Calculated properties

formula	symmetry	system	theory	remark	result
Ag1 In2 Na1 Te4	No. 121	-	r²SCAN+rVV10	-	m<sub>h</sub>* (harmonic average over directions) 0.293 m_0
Fe5Pt3PdNi	P4mm	(110) surface, 3.8 Å film	EAM (force field)	-	γ<sub>surf</sub> 2.4 J/m2
Bi4 Sc5 Te1	No. 87	neutral V<sub>Bi</sub> center, pure-element reservoirs, 30-atom supercell	SevenNet-l3i5 (machine-learned potential)	-	E<sub>form</sub> 2.5 eV
Al2 Fe3 Si1	No. 194	-	HISS	-	calculated E<sub>g</sub> 0.0 eV
Al1 Ni5	No. 65	Cu<sub>Ni</sub> center (site 2 of 3), 1 out of 30	HSE06	doubtful: the cells may be in different spin or electronic states, so their differences needn't come from the stated change	DOS within ~0.4 eV of E<sub>F</sub> 0.271 states/eV per atom; spin polarization ratio near the Fermi energy -13.92 %; net spin magnetisation per cell 17.59 μ_B; largest atomic spin magnetic moment 0.876 μ_B
Cd1 Hg1 Mg1 S3	-	thin film exposing the (010) face, approximately 8 Å in thickness, {100}-oriented in the parent tetragonal frame, tellurium in place of the outermost sulfur	PBEsol+D3	-	ionisation energy 4.8 eV
Hf1 In2	-	thin film exposing the (010) face, ca. 14 Å thick, outermost indium exchanged for tin	r2SCAN	-	E<sub>vac</sub> − E<sub>F</sub> 3.9 eV
(010) In2 Mo1 O8 Sn1 surface	No. 65	10.4 Å thick film	r2SCAN	-	calculated E<sub>g</sub> 1.4 eV
(11-20) C1 Ge1 Si3 surface	No. 166	3.6 Å thick film	HISS	doubtful: it includes the strain energy of another functional's geometry	γ<sub>surf</sub> 1.0 J/m2
B1 La1 Pt1 Rh2	No. 123	neutral N<sub>i</sub> center, pure-element reservoirs, 30-atom supercell	r2SCAN	-	E<sub>form</sub> 1.1 eV
(110) Au2 Hf1 Zn1 surface	No. 225	9.2 Å thick film	PBEsol	-	DOS within ~0.2 eV of E<sub>F</sub> 0.580 states/eV per atom
NbMo2Se2Te4	P3m1	neutral Mo vacancy (site 2 of 2), 36-atom cell	mBEEF	doubtful: the cells may differ in a second way, such as a distortion that only some of them made, so their differences needn't come from the stated change	DOS within ~0.4 eV of E<sub>F</sub> 0.490 states/eV per atom